Simulation summary

Task: estimate the r²SCAN result for the (100) facet of ruthenium iridium oxide RuIrO4 (Cmmm) (top layer O, then RuIrO2).
Answer: outer atoms move out from slab middle (O) 0.02 Å

Q: What does r²SCAN give for pseudowollastonite-type strontium germanate(10-1) surface (C2/c) (top layer O, then Sr)?
A: The outer atoms move out from slab middle (O) is -0.11 Å.

Q: What does r²SCAN give for the (103) facet of lutetium molybdenum oxide Lu2MoO6 (I-42m) (top layer O, then O and Lu)?
A: The outer atoms move out from slab middle (O) is 0.06 Å.

Task: estimate the r²SCAN result for intermetallic FeCo5Al6(010) surface (Cmmm) (top layer Co2Al2, then FeCoAl2).
Answer: outer atoms move out from slab middle (Al) 0.05 Å and outer atoms move out from slab middle (Co) -0.01 Å

Task: estimate the r²SCAN+rVV10 result for the (103) facet of lanthanum scandium antimonide LaScSb (I4/mmm) (top layer a half-occupied layer of Sc, then Sb).
Answer: outer atoms move out from slab middle (Sc) -0.14 Å

Q: What does r²SCAN give for the (210) facet of vanadium molybdenum antimonide V4MoSb4 (I4/m) (top layer VSb (out of V4MoSb2), then Sb, V3MoSb (out of V4MoSb2) and Sb)?
A: The outer atoms move out from slab middle (V) is -0.19 Å and the outer atoms move out from slab middle (Sb) is -0.02 Å.

Task: estimate the r²SCAN result for the (110) facet of magnesium beryllium selenide MgBeSe2 (I-42d) (top layer Se, then MgBe).
Answer: outer atoms move out from slab middle (Se) 0.08 Å

Q: What does r²SCAN give for intermetallic Co3GaAl2(100) surface (P4/mmm) (top layer a half-occupied layer of GaAl2, then 3 Co)?
A: The outer atoms move out from slab middle (Ga) is -0.17 Å and the outer atoms move out from slab middle (Al) is -0.16 Å.